First-principles data

C23H11F5Se2S2 (space group P-1) by HSE06+D3(BJ) (remark: doubtful) → mh* (harmonic average over directions) 4.531 mₑ
CoNiCuAl2 (space group P3m1) by r²SCAN → E_f -0.2 eV atom⁻¹
HfVSb (space group I4/mmm) by r²SCAN → ρ 10.14 g/cm^3, average nearest-neighbour interatomic distance 2.802 Å, lattice constant a 4.045 Å, unit-cell parameter c 14.06 Å, mean distance between the hafnium site and the 9 closest atoms 2.941 Å
V4Ta5 (space group I4/mmm) by PET-OMat-S (machine-learned potential) → lowest zone-center optical phonon frequency (negative if imaginary) 76.70 cm^-1
KTl3I4 (space group Cmmm) by SevenNet-0 (machine-learned potential) → E_f -1.0 eV atom⁻¹
barium tungstate (BaWO4) (space group I4_1/amd) by vdW-DF2 → arithmetic mean of the Voigt and Reuss shear moduli 13.44 GPa, polycrystalline Young's modulus (Hill) 37.23 GPa, elastic modulus C11 101.2 GPa, elastic modulus C12 17.92 GPa, elastic modulus C13 33.03 GPa
In2Al4P5Sb (space group P3m1) by PET-MAD-S 1.6 (machine-learned potential) → atomic volume 24 Å³ per atom
NiPtPdCu (space group F-43m) by HSE → lowest zone-center optical phonon frequency (negative if imaginary) -160.1 cm^-1
UCoSn5 (space group P4/mmm) by GGA-PBEsol → computed bandgap energy 0.0 eV
SrCaSe4 (space group P4/nbm), on the lattice of SrCaTe4 by GW (G0W0@r2SCAN) → computed minimum direct energy gap 2.961 eV, median of the energy distribution of optical transitions 6.636 eV
Mn7Os (space group I4/mmm) by SevenNet-0 (machine-learned potential) → incompressibility 236 GPa
Zr2GeC MAX phase by GGA-PBEsol → elastic modulus C33 266.0 GPa, elastic modulus C44 107.5 GPa, VRH Poisson's ratio 0.250, longitudinal sound velocity vl (polycrystalline) 6.383 km s⁻¹, isotropic aggregate VS 3.688 km s⁻¹, Debye temperature from elastic constants 482.4 K
brownmillerite Sr2In2O5 (space group Ima2), -1.6% biaxial strain in the (100) plane by MS-PBEl → computed minimum direct energy gap 1.161 eV
sulfur (S) (space group P3_121) by DFT-LDA (remark: doubtful: it relaxed to a cell whose proportions differ from the given one's by over 8%; without LO-TO splitting) → highest phonon wavenumber at q = 0 (without LO–TO splitting) 437 cm^-1; vs measured: S (orthorhombic (rhombic), Fddd): highest zone-centre phonon 473 cm⁻¹ (polycrystal, 300 K, Raman-active Ag internal mode, Raman scattering)
IrNiSi4 (space group R-3m), -0.8% uniaxial strain along [0001] by r²SCAN → computed bandgap energy 0.0 eV
NaLi3ZrSe2S2 (space group Cmm2) by vdW-DF-cx (remark: doubtful) → mh* (harmonic average over directions) 1.792 mₑ
SmCoSi (space group P4/nmm), at 6 GPa by r²SCAN → atomic volume 17 Å³ per atom
SnC8Si3 (space group P3m1) by PET-MAD-S 1.6 (machine-learned potential) → E_f 0.5 eV atom⁻¹
NbNiGe (space group Pnma), -1% biaxial strain in the (001) plane by r²SCAN → atomic volume 14 Å³ per atom
TlC4O2F2 (space group P-1) by GGA-PBEsol → E_f -0.8 eV atom⁻¹
MoNiB2 (space group Pnma) by SevenNet-l3i5 (machine-learned potential) (remark: doubtful: it relaxed to a cell whose proportions differ from the given one's by over 8%) → arithmetic mean of the Voigt and Reuss shear moduli 76.63 GPa, polycrystalline Young's modulus (Hill) 212.0 GPa, VRH Poisson's ratio 0.383, longitudinal sound velocity vl (polycrystalline) 7.205 km s⁻¹, isotropic aggregate VS 3.136 km s⁻¹, Debye temperature from elastic constants 499.8 K
ScNiC2 (space group P4/nmm) by HSE → computed bandgap energy 0.0 eV
CdZn4O5 (space group I4/mmm) by GGA-PBEsol → E_f -1.3 eV atom⁻¹
B2 PdCu (space group Pm-3m) by DFT-LDA → density of states within about 0.2 eV of the Fermi energy 0.993 states/eV per atom, average electron speed at the Fermi level 3.042 10⁵ m/s